According to PBE, a neutral B vacancy in CsBC7 [Amm2] (36-atom cell, from the pure elements) (remark: doubtful: it includes the strain energy of another functional's geometry) has a defect formation enthalpy ΔHf of 6.72 eV.
According to PBE, a neutral Cr vacancy in NbCrN [P4/nmm] (24-atom supercell, elemental reference states) has a defect formation enthalpy ΔHf of 2.75 eV.
According to rSCAN, a neutral Se vacancy (site 1 of 2) in Cu2Ga2SSe3 [C2] (32-atom cell, from the pure elements) (remark: doubtful: it includes the strain energy of another functional's geometry) has a defect formation enthalpy ΔHf of 2.85 eV.
At the RPBE level, a neutral F vacancy (site 2 of 2) in trirutile Li2TiF6 (36-atom supercell, elemental reference states) (remark: doubtful: it includes the strain energy of another functional's geometry) shows a defect formation enthalpy ΔHf of 4.61 eV.
At the r2SCAN+D4 level, neutral In on the As site in zinc-blende InAs [F-43m] (indium-rich, 32 atoms/cell) (remark: doubtful) shows a defect formation enthalpy ΔHf of 1.56 eV.
At the r2SCAN level, a neutral Ga vacancy (site 3 of 4) in Ga2AlAsSb2 [Cm] (36-atom supercell, elemental reference states) (remark: doubtful: it includes the strain energy of another functional's geometry) shows a defect formation enthalpy ΔHf of 2.82 eV.
At the MACE-MPA-0+D3(BJ) (machine-learned potential) level, a neutral O vacancy (next to 2 Nb, 4 O and 2 Y) in YNbO4 [P2_1] (24-atom supercell, elemental reference states) shows a defect formation enthalpy ΔHf of 5.27 eV.
According to PBE+D3(BJ), a neutral S vacancy (site 2 of 4) in WSSe [P3m1] (36-atom cell, from the pure elements) has a defect formation enthalpy ΔHf of 3.62 eV.
At the SevenNet-0 (machine-learned potential) level, a neutral As vacancy in SC16 AlAs (aluminum-rich, 32 atoms/cell) shows a defect formation enthalpy ΔHf of 1.57 eV.
At the SevenNet-l3i5 (machine-learned potential) level, neutral Y on the Rh site in cubic Laves phase YRh2 (yttrium-rich, 24 atoms/cell) shows a defect formation enthalpy ΔHf of 0.30 eV.
At the MACE-MPA-0 (machine-learned potential) level, a neutral native O interstitial in SiO2 [P6_322] (oxygen-rich, 36 atoms/cell) shows a defect formation enthalpy ΔHf of 2.51 eV.
At the PBE level, the neutral H interstitial in TaCu [R-3m] (copper-rich, 32 atoms/cell) shows a defect formation enthalpy ΔHf of -0.16 eV.
According to MACE-MPA-0 (machine-learned potential), a neutral Ga interstitial in InGaNSb [R3m] (28-atom cell, from the pure elements) has a defect formation enthalpy ΔHf of 1.42 eV.
According to PBEsol, a neutral P vacancy (site 3 of 5) in In4AlP5 [Cm] (30-atom cell, from the pure elements) has a defect formation enthalpy ΔHf of 2.41 eV.
At the PBE level, a neutral Bi-on-Y antisite in half-Heusler YNiBi [F-43m] (24-atom cell, from the pure elements) (remark: doubtful: it includes the strain energy of another functional's geometry) shows a defect formation enthalpy ΔHf of 3.17 eV.
At the PBEsol level, a neutral In vacancy (site 3 of 3) in In3GaAl2N6 [P3m1] (36-atom supercell, elemental reference states) shows a defect formation enthalpy ΔHf of 6.14 eV.
At the PBE level, a neutral Fe vacancy in marcasite-type FeSe2 [Pnnm] (iron-rich, 24 atoms/cell) (remark: doubtful) shows a defect formation enthalpy ΔHf of 1.79 eV.
At the PBE level, neutral Zr on the Cd site (site 2 of 2) in ordered CdHf0.5Zr0.5O3 [R3] (30-atom supercell, elemental reference states) shows a defect formation enthalpy ΔHf of -3.32 eV.
At the vdW-DF2 level, a neutral Sc vacancy (site 2 of 2) in YSc4N5 [R-3m] (30-atom supercell, elemental reference states) (remark: doubtful: it includes the strain energy of another functional's geometry) shows a defect formation enthalpy ΔHf of 8.75 eV.
At the PBEsol level, a neutral Sb vacancy in Ga2PSb [P-4m2] (under +1% of biaxial strain in the (001) plane, 32-atom cell, from the pure elements) shows a defect formation enthalpy ΔHf of 1.99 eV.
According to r2SCAN, neutral Sb on the P site in AlInGaPSb2 [P2_1] (24-atom supercell, elemental reference states) has a defect formation enthalpy ΔHf of 0.51 eV.
According to PBE, neutral Te on the W site (next to 6 S) in WSTe [P-6m2] (24-atom supercell, elemental reference states) (remark: doubtful: it includes the strain energy of another functional's geometry) has a defect formation enthalpy ΔHf of 5.11 eV.
According to r2SCAN, a neutral Mo vacancy (next to 4 Mo and 4 W) in ordered W0.5Mo0.5 [C2/m] (molybdenum-rich, 24 atoms/cell) has a defect formation enthalpy ΔHf of 3.49 eV.
According to r2SCAN, a neutral Ag vacancy (site 2 of 3) in Ag3Cu3Sn2 [Pm] (32-atom supercell, elemental reference states) has a defect formation enthalpy ΔHf of 0.17 eV.